First-principles data

We ran r2SCAN+rVV10 on the ligand transfer F* + Hhfac → hfac* + HF, which hands hfac to a top Al atom (originally bonded to 4 F and 2 O) on amorphous AlOF model (surface unit cell of 1.39 nm²) (remark: one site of one small amorphous model; the starting site has a lower form) and found that its ZPVE correction to the adsorption energy before reaction is 0.01 eV and its difference in zero-point vibrational energy between the separated products and the separated reactants is -0.11 eV.
When the etch step Cl2(g) → Cl (near the surface, with no covalent bond to it) + Cl (on the site's own Si), with the surface's Si-Cl parted, which frees Cl, where Cl isn't free, but shares its unpaired electron with Cl, 2.6 Å away (the first reaction of Cl2 near the Si-N back bond (to *N) of (*N)2(*NH)SiCl) on β-Si3N4(0001) facet functionalized with Cl at 6.0/nm² and NH at 6.0/nm² (surface unit cell of 1.50 nm²) is calculated with r2SCAN+rVV10, the ZPVE correction to the adsorption energy before reaction is 0.01 eV and the ZPE correction to the reaction energy (separated reactants → product) is -0.01 eV.
We ran r2SCAN+rVV10 on the etch step (*Ge)2(*GeH)Ge(OH) + HCl(g) → (*Ge)2(*GeH)GeCl + H2O(g) (HCl replacing OH) on (100) face of germanium in the 2×1 reconstruction, with each dimer passivated by one OH and one H and OH confined to one side of the row (Ge centre, initial d(Ge–O) = 1.80 Å, d(Ge–Ge) = 2.44, 2.45, 2.52 Å, breaking the bond initially 1.80 Å long, 1.28 nm² cell) (remark: a proton is already shared or passed in the adsorbed state) and found that its change in zero-point energy upon adsorption, before reaction is 0.13 eV.
We ran r2SCAN+rVV10 on the etch step (*GeH)(*Si)2SiH + H2O2(g) → (*Si)2SiH(OH) + *GeH(OH) (H2O2 breaking the Si-Ge dimer bond) on H-covered Si0.5Ge0.5(100) surface (2×1, 1 H on each dimer atom) (Si site, nearest neighbors before the step: H 1.49 Å, Si 2.35 Å, Si 2.36 Å, Ge 2.46 Å, bond broken: 2.46 Å, cell area: 1.22 nm²) (remark: one random arrangement of the alloy) and found that its change in zero-point energy upon adsorption, before reaction is 0.03 eV and its zero-point energy correction to the reaction energy relative to the separated reactants is 0.06 eV.
When the reaction CCTBA → CO* + C11H10Co2O5* (dissociative adsorption) on bare W(110) (1.13 nm² cell) is calculated with r2SCAN+rVV10 (remark: a bond of the adsorbed molecule has already changed), the change in zero-point energy on adsorption, before reaction is -0.06 eV.
We ran r2SCAN+rVV10 on the reaction O-GaMe2* + MeNH2 → O-GaMe(NHMe)* + CH4 (co-reactant's ligand exchange; following O-H* + GaMe3 → O-GaMe2* + CH4; the grafted Ga is bonded to one O and one OH of the surface) on (101)-oriented alpha-cristobalite SiO2 with a silanol number of 4.9 OH/nm2 (all single silanols) (1.63 nm² surface cell) (remark: includes a rearrangement of the surface) and found that its ZPE contribution to the adsorption energy of the intact reactant is 0.05 eV.